ωB97X-D3(BJ) run on an intermediate of the gas-phase ligand exchange RhCl(PF3)2 + AlH3 → RhH(PF3)2 + AlH2Cl, singlet, with both the old and the new bonds finished: Al-Cl bond distance (bond that forms during the reaction) = 2.24 angstrom, Mayer bond order for the aluminum–chlorine bond established in the course of the reaction = 0.71
ωB97X-D3(BJ) run on the gas-phase insertion Al(CH3)2Cl + SiCl2 → Al(SiCl3)(CH3)2 finished: Al–Cl interatomic distance for the bond that reacts in the first reactant = 2.11 angstrom, Mayer bond order of the reacting Al-Cl bond in the first reactant = 1.14, Al partial charge in the first reactant (Hirshfeld scheme) = 0.58 e
ωB97X-D3(BJ) run on gas-phase formation of Al(NH2NH)(CH3)2 and HCl from Al(CH3)2Cl and N2H4 by protonolysis finished: Al–Cl interatomic distance for the bond that reacts in the first reactant = 2.11 angstrom, Mayer bond order of the reacting Al-Cl bond in the first reactant = 1.14, Al partial charge in the first reactant (Hirshfeld scheme) = 0.58 e, length of the reacting H–N bond in the second reactant = 1.02 angstrom, H-N Mayer BO (reacting bond, reactant 2) = 0.99
ωB97X-V run on intermediate of the gas-phase ligand exchange WOCl4 + Al(N(CH3)2)3 → WO(N(CH3)2)Cl3 + Al(N(CH3)2)2Cl, singlet state, old and new bonds both present finished: Al-Cl bond distance (bond that forms during the reaction) = 2.24 angstrom, Mayer bond order for the aluminum–chlorine bond established in the course of the reaction = 0.76